Computed values

binary-encounter-Bethe (BEB) theory on Hartree-Fock orbitals with an ωB97M-V threshold predicts that gaseous V(NtBu)Br3 (name: tribromo(tert-butylimido)vanadium) (remark: not checked against measurements; its ionization threshold is unsure) has a σ$_{ion}$ (total, electron impact, 70 eV) of 25.9 Å², a σ$_{ion}$ (total, electron impact, 100 eV) of 25.0 Å², a σ$_{ion}$ (total, electron impact, 200 eV) of 19.6 Å², a σ$_{ion}$ (total, electron impact, 500 eV) of 11.4 Å² and a σ$_{ion}$ (total, electron impact, 1000 eV) of 6.92 Å².